According to PBEsol, ordered CdS0.6Se0.4 (R3m) (-1.5% (11-20) biaxial strain, out-of-plane dimension fixed) has an avg. NN distance rNN of 2.517 Å, a shortest bond length from Se to its first coordination sphere of 2.581 Å and a largest Se–ligand distance in the first coordination shell of 2.607 Å.
According to r2SCAN, ordered Sn0.125Si0.875 (Amm2) (in the GeSi7 lattice) has an avg. NN distance rNN of 2.333 Å and an average distance from the Sn site to its 4 nearest neighbors of 2.472 Å.
According to PBEsol, NbCoNiSi2 (I-4m2) (on the lattice of HfCoNiSi2) has an avg. NN distance rNN of 2.355 Å and an average distance from the Nb site to its 16 nearest neighbors of 2.942 Å.
At the PBEsol level, Bi4NO4Br (C2/m) (on the lattice of Bi4NO4I) shows an avg. NN distance rNN of 2.318 Å and an average distance from the Br site to its 8 nearest neighbors of 3.255 Å.
According to PBEsol, Nb2N (P-31m) (on the lattice of V2N) has an avg. NN distance rNN of 1.974 Å and an average distance from the Nb site to its 3 nearest neighbors of 1.979 Å.
At the PBE level, Mg2Cu5 (I4/mmm) (+3% (001) biaxial strain, out-of-plane dimension fixed) shows an avg. NN distance rNN of 2.655 Å, a shortest bond length from Mg to its first coordination sphere of 2.775 Å and a largest Mg–ligand distance in the first coordination shell of 3.311 Å.
According to PBE, ZnCu2 (I4/mmm) (+2% biaxial strain in the (001) plane, other dimensions held) has an avg. NN distance rNN of 2.571 Å, a shortest bond length from Zn to its first coordination sphere of 2.590 Å and a largest Zn–ligand distance in the first coordination shell of 2.590 Å.
At the r2SCAN level, Au3Ag2Sn (C2/m) (-1.5% (001) biaxial strain, out-of-plane dimension fixed) shows an avg. NN distance rNN of 2.837 Å, a shortest bond length from Ag to its first coordination sphere of 2.833 Å and a largest Ag–ligand distance in the first coordination shell of 3.518 Å.